DFT results

Crystal  Symmetry  Theory  Average volume per atom [A^3/atom]
TlCrO3  Pnma  r2SCAN+U  11
H5MnRb3  I4/mcm  DFT (r2SCAN)  21
CuIn2LiTe4  I-4  r2SCAN+rVV10  31
S3Sb4  Pnma  HSE06+D3  28
AlF5Na2  Cmcm  DFT (r2SCAN)  14
Ba5In2Sb6  Pbam  r2SCAN+rVV10  38
Cd3Se2S  Cc  hybrid DFT (HSE06)  28
NScTi2  Cmmm  DFT (r2SCAN)  15